formula	space group	case	functional	remark	result
Ti5MoMn6	-	(001) film, about 12 Å thick ({110} on the underlying cubic axes)	PBEsol	-	lattice parameter along the a axis 4.163 Å; b lattice parameter 5.876 Å; average nearest-neighbor distance 2.501 Å; z_max − z_min of the atomic positions 10.49 Å
AgAl	I4mm	neutral Ag vacancy (site 4 of 4), in the aluminum-rich limit, using a cell of 24 atoms	PBEsol	-	energy of formation 0.73 eV
pyrite-type PdN2	-	H-for-N substitution, 1 out of 32	HSE06	-	calculated energy separation between the highest filled and lowest empty states 0.000 eV
Y2Sc3AlN6	Pm	neutral N vacancy (site 5 of 6), calculated in a cell of 24 atoms	HSE06	-	calculated widest DOS gap near the Fermi level E_F 0.580 eV; calculated energy separation between the highest filled and lowest empty states 0.000 eV
AgAuSn2Sb2	P-4m2	-	HISS	-	calculated band gap E_g 0.00 eV
Pt5Cu	Cmmm	-	WC	-	average DOS within approximately ±0.2 eV of the Fermi level 1.050 states/eV per atom
Au2Cu3InSn6	R-3	(11-20) facet, d_slab = 11.2 Å	r2SCAN+SOC	-	average DOS within approximately ±0.2 eV of the Fermi level 0.323 states/eV per atom
La4Y2Sn3N2	Imm2	-	r2SCAN	-	calculated band gap E_g 0.00 eV
KPtF6	-	(11-20) film, about 7 Å thick	TASK	doubtful: the average over energy may be far from the value at the Fermi level itself, and can even change the other way	average DOS within approximately ±0.2 eV of the Fermi level 1.712 states/eV per atom
ScInGaCrO6	R3	-	r2SCAN	-	enthalpy of formation -2.50 eV per atom
Ti2CSb	R-3m	-	rev-vdW-DF2	-	average DOS within approximately ±0.2 eV of the Fermi level 0.875 states/eV per atom; ⟨v_F⟩ 3.656 10⁵ m/s
Ba4In4AsP3	Pm	-	SevenNet-0 (machine-learned potential)	-	enthalpy of formation -0.80 eV per atom